monoclinic Mg2Al3GaO8 [Cm]; DFT-PBEsol; calculated maximum gap around the Fermi energy 3.915 eV; calculated E_gap (HOMO-LUMO) 3.915 eV
rhombohedral Pt3Ni5 [R3m], (11-20) surface plane, film thickness 5.3 Å; DFT-r2SCAN; work function 4.79 eV
rhombohedral Ba2AuO2I [R-3m]; MACE-MPA-0 (machine-learned potential); E_form -2.01 eV/atom
Cs2TlMnCl6, (110) film, about 8 Å thick (on the ordered crystal's own axes), with I for the outermost Cl; DFT (LDA) (remark: doubtful: the smearing may have much effect on the result); magnetization M 0.40 μB per atom
palmierite-type Ba3Nb2O8, Ta_Nb center, 1/4 substitution; AM05; substitution energy -0.51 eV
CsUAuSe3 [Cmcm], (110) surface, 4.0 Å film; DFT-r2SCAN; valence band maximum below the vacuum level 4.30 eV
tetragonal YCu2Si2 [I4/mmm], (100) surface plane, film thickness 7.9 Å; DFT-HSE06; calculated band-gap energy 0.00 eV
SrPdNiSb2 [P4/nmm], (100) surface, 6.8 Å film; DFT-r2SCAN; electronic density of states near the Fermi level (within about 0.2 eV) 0.738 states/eV per atom
MgTi2Rh3 [P4/mmm], neutral Rh vacancy (next to 4 Mg, 6 Rh and 4 Ti), 24-atom cell, from the pure elements; DFT-PBEsol; formation energy E_f 2.36 eV
Nb2CSe2 [R-3m]; rev-vdW-DF2 (remark: without LO-TO splitting); highest Γ-point phonon frequency 567 1/cm
rhombohedral Pt2Cu2Al [R-3m], neutral Cu_Al center, 35-site supercell, all Δμ = 0 relative to the elemental phases; r2SCAN+rVV10+SOC (remark: doubtful: it includes the strain energy of another functional's geometry); formation energy E_f 0.01 eV
monoclinic InGa6P4As3 [Cm], neutral V_P center (site 2 of 4), 42-site supercell, all Δμ = 0 relative to the elemental phases; r2SCAN+D3(BJ); formation energy E_f 3.92 eV
monoclinic La4GeSb [P2_1/m]; SevenNet-l3i5 (machine-learned potential) (remark: doubtful: it relaxed to a cell whose proportions differ from the given one's by over 8%); mean atomic volume 32.4 A^3/atom
cubic Ti4As3 [I-43d], neutral Ti_i center, cell size N_atoms = 28; DFT (LDA); electronic density of states near the Fermi level (within about 0.4 eV) 0.761 states/eV per atom
triclinic H4CdCN2OCl2 [P-1], Br_Cl center (2-fold site), 1/8 substitution; rVV10 (remark: doubtful: the cell isn't fully relaxed); substitution energy 0.32 eV
orthorhombic FeCo4Pd6Cu [Pmm2]; EAM (force field); Debye temperature from elastic constants 335.1 K
rhombohedral BaSr2Cu [R3m]; rVV10; electronic density of states near the Fermi level (within about 0.4 eV) 1.056 states/eV per atom
cubic Fe3W [Pm-3m]; DFT-r2SCAN (remark: doubtful); orbital magnetic moment of the most magnetic element 0.052 Bohr magnetons
cubic V2Pd [Fd-3m], neutral Vac_V center, palladium-rich, 24 atoms/cell; DFT-HSE06 (remark: doubtful: it includes the strain energy of another functional's geometry); formation energy E_f 0.84 eV
rhombohedral MgPbF6 [R-3], (11-20) surface plane, film thickness 5.3 Å; DFT-r2SCAN; average nearest-neighbor distance ⟨d_NN⟩ 1.953 angstrom; separation of the film's two opposite outermost atomic planes 5.734 angstrom; shortest interatomic contact 1.884 angstrom
In2STe2 [Imm2], (100) surface, 8.7 Å film; DFT-PBEsol; valence band maximum below the vacuum level 5.43 eV
FrLuS2 [R-3m]; r2SCAN+SOC; mean atomic volume 28.5 A^3/atom
monoclinic ScVAs2O8 [C2/m]; DFT-HSE06; maximum site-projected spin moment 1.867 Bohr magnetons
Y2CuSe [Cmcm]; DFT-PBEsol; E_form -1.06 eV/atom
rhombohedral In2Al3P5 [R3m]; DFT-r2SCAN; mean atomic volume 22.5 A^3/atom
HfPtS3Se, P_Se center in a sheet, 16.7% P doping; v2-sregTM; total spin moment m_s of the cell 1 Bohr magnetons; maximum site-projected spin moment 0.299 Bohr magnetons
tetragonal Sc5Au4In [P4/mmm], (110) surface plane, film thickness 9.5 Å; DFT-r2SCAN; electronic density of states near the Fermi level (within about 0.2 eV) 0.751 states/eV per atom
trigonal AuCu2InSn4 [P-3m1], (11-20) surface plane, film thickness 10.8 Å; DFT (LDA); calculated band-gap energy 0.00 eV
CrB-type MnB, Zr_Mn center, 1/12 substitution; DFT-HSE06 (remark: doubtful); substitution energy -0.31 eV
BaPbI [R-3m], sheet, 1 layer; SevenNet-l3i5+D3(BJ) (machine-learned potential); cleaving energy 0.17 J m-2
Nb5W4Mo [P4/mmm], (101) surface, 6.3 Å film; HISS; work function 3.87 eV
monoclinic Sb3AsTe3 [Pm]; optB88-vdW; electronic density of states near the Fermi level (within about 0.4 eV) 0.175 states/eV per atom